First-principles data

[r2SCAN with HSE06 band edges] largely disordered IrMg in contact with amorphous Al₂O₃, with 7 O/nm² at the interface (remark: a learned potential made the glass; doubtful): hole barrier height = 4.265 eV